{"formula": "KNaS2", "sg": "P63/mmc", "xc": "HSE06's gap, shifted by Allen-Heine-Cardona theory (r2SCAN) and a learned potential's expansion (of a structure that only it relaxed)", "band gap at room temperature using r2SCAN phonons [eV]": 1.96}
{"formula": "tetragonal Sr2HfGeO6", "sg": "I4/m", "xc": "PBE0", "calculated bandgap energy [eV]": 7.19}
{"formula": "cubic Rb2HgNiF6", "sg": "Fm-3m", "case": "transition: Néel", "xc": "PBE force theorem, mean field", "Néel temperature in the mean-field approximation (force theorem) [K]": 85}
{"formula": "rhombohedral Li5Ni2F12", "sg": "R3", "xc": "r2SCAN+U", "net magnetization [μ_B/atom]": 0.16}
{"formula": "RbScSe2", "sg": "R-3m", "xc": "DFT-PBE", "calculated bandgap energy [eV]": 1.42}
{"formula": "monoclinic RbFeCl4", "sg": "P2_1/m", "xc": "r2SCAN+U+rVV10", "ΔH_f [eV atom⁻¹]": -1.50}
{"formula": "B2 CoBe", "xc": "DFT (r2SCAN)", "ΔH_f [eV atom⁻¹]": -0.17}
{"formula": "Ba2SnTe4", "sg": "I-42m", "xc": "DFT (r2SCAN)", "ΔH_f [eV atom⁻¹]": -1.25}